Simulation summary

We ran DFT (PBEsol) on Ru6CoAu (Pm-3) (remark: doubtful) and found that its magnetic moment is 0.2 μ_B/atom. We ran vdW-DF-cx on tetragonal Au4Ag4Pb (No. 139) and found that its D(E) averaged from about 0.2 eV below to about 0.2 eV above EF is 0.284 states/eV per atom. We ran DFT (r2SCAN) on orthorhombic La2Rh2PdSn3 (No. 38) and found that its cell volume per atom is 24 Å3/atom. When Ru2Pt (P-3m1) (at 20 GPa) is calculated with DFT (r2SCAN), the D(E) averaged from about 0.2 eV below to about 0.2 eV above EF is 0.894 states/eV per atom, the spin polarization around the Fermi energy is -11.66 % and the maximum spin magnetic moment on a single atom is 1.486 μ_B. When trigonal ZrTiC2 (No. 164) is calculated with vdW-DF-cx, the D(E) averaged from about 0.4 eV below to about 0.4 eV above EF is 0.171 states/eV per atom. We ran DFT (PBEsol) on cubic SrMoS3 (No. 221) (at 3 GPa) and found that its D(E) averaged from about 0.2 eV below to about 0.2 eV above EF is 0.481 states/eV per atom. We ran DFT (r2SCAN) on Sc2Fe2CoAl (C2/m) (-2% biaxial strain in the (100) plane) and found that its magnetic moment is 0.6 μ_B/atom. We ran DFT (PBEsol) on monoclinic Mg2TeO5 (No. 15) and found that its calculated VBM–CBM gap is 2.4 eV. When BaZnO2 (P4/nmm) is calculated with hybrid DFT (HSE06), the calculated minimum direct energy gap is 4.301 eV and the median of the energy distribution of optical transitions is 9.851 eV. We ran v2-sregTM on tetragonal NbAu (No. 123) (under biaxial strain of +2% in the (001) plane) and found that its D(E) averaged from about 0.2 eV below to about 0.2 eV above EF is 0.790 states/eV per atom and its mean Fermi speed is 5.292 10⁵ m/s. We ran DFT (PBEsol) on trigonal CoAu5Al2Bi2 (No. 156) and found that its calculated VBM–CBM gap is 0.0 eV. When trigonal CsKCd2As2 (No. 156) (at the lattice parameters of CsKPb2As2) is calculated with hybrid DFT (HSE06), the calculated VBM–CBM gap is 0.0 eV.